Computed values

gaseous Co(CO)(NO)(thf), name: carbonyl(nitrosyl)(tetrahydrofuran)cobalt; G0W0@ωB97X-D3(BJ)//ωB97X-D3(BJ) (remark: not checked against measurements; spin-contaminated); binding energy of occupied level 37, counted from the highest, with levels of like energy grouped 34.2 eV